DFT results

Within SCAN, LiMgAu2 (space group Cmmm) is found to have a density of states within about 0.4 eV of the Fermi energy of 0.256 states/eV per atom.